First-principles data

## SiH2I adsorbed on Ni-terminated δ-Ni2Si(100) (axes b < a < c) precovered with 22.9 Ni per nm², 1.05 nm² cell
rev-vdW-DF2 results
remark: an adsorbed state may be short-lived
net Bader charge on the adsorbate: 0.21 e
work function change on adsorption: -0.26 eV
highest harmonic wavenumber of the adsorbate: 2099 cm-1

## unsupported 6-cation-layer Hf0.5Zr0.5O2 (010) slab cleaved from the antipolar Pbca phase, 10.0 × 5.2 × 5.1 Å cell setting, Hf/Zr ordered in alternate layers, substitutional NH on 2 O site(s) per 51 Å² of each surface
r2SCAN+rVV10 results
remark: not checked against measurements
surface energy (mean of both faces, relative to the crystal and free NH3 and H2O at 0 K): 2.66 J/m2
energy relative to the bulk monoclinic (P21/c) phase and free NH3 and H2O at 0 K: 724.4 meV per cation
energy of the crystal that it was cut from relative to the bulk monoclinic (P21/c) phase: 21.6 meV per cation

## H_i near the SiO2/Si0.75Ge0.25(001) interface, Si0.75Ge0.25 coherently strained to Si, amorphous SiO2 layer, 0.6 Å away from interface 1, bonded to 1 silicon atom(s) when the charge is +1 and 1 when it is -1
HISS results
remark: one site in one model; includes a wider rearrangement of the stack; its rebonding leaves an atom further out short of a bond; the same calculation in HSE06 missed its lab check
transition level above valence band of Si0.75Ge0.25 (+1/0): 0.77 eV

## gaseous SiCpMe3, name: (cyclopentadienyl)trimethylsilane
binary-encounter-Bethe (BEB) theory on G0W0 levels//ωB97X-D3(BJ) results
remark: not checked against measurements
electron-impact ionization rate coefficient (Maxwellian electrons, kT = 2 eV): 8.2e-16 m³/s
electron-impact ionization rate coefficient (Maxwellian electrons, kT = 3 eV): 6e-15 m³/s
electron-impact ionization rate coefficient (Maxwellian electrons, kT = 5 eV): 3.7e-14 m³/s
electron-impact ionization rate coefficient (Maxwellian electrons, kT = 10 eV): 1.9e-13 m³/s

## wurtzite GaN in P63mc, interstitial Ru, charge +1, spin 1/2, about Cs symmetry, nucleus: Ga with 4 N at 1.93 to 1.95 Å, 3.93 Å from the atom with the most spin
PBEsol on HSE06 geometries results
remark: this charge is never the stable one; the isotropic part lacks core polarization
isotropic ⁶⁹Ga hyperfine coupling a: 67.2 MHz
axial ⁶⁹Ga hyperfine coupling b (A∥ = a + 2b): 5.00 MHz

## gallium zinc oxide (amorphous, 5 Ga per 1 Zn), O atom (bonded to 3 Ga; 3.20 Å from the defect) at an O vacancy (charge +2; the missing O was bonded to 3 Ga; nearest metals Ga at 1.6 Å, Ga at 2.2 Å, Ga at 2.6 Å, Ga at 3.3 Å and Ga at 3.4 Å)
LAK on r2SCAN geometries results
remark: such values missed their lab check; a learned potential made the glass; includes a lasting rearrangement of the glass
quadrupole coupling C_Q of ¹⁷O: 4.15 MHz

## *CF3CO → *CCF3 + *O on Ir(111) predosed with oxygen to 5.8 atoms nm⁻², in-plane cell area 1.03 nm²
r2SCAN+rVV10//rev-vdW-DF2 results
remark: not checked against measurements
reaction energy (each species adsorbed separately): 0.10 eV

## the reaction CH2CHCHCH* → CHCHCHCH* + H* on Al-terminated Ni2Al3(10-11)
optB88-vdW//rev-vdW-DF2 results
remark: not checked against measurements
reaction energy (each species adsorbed separately): 0.24 eV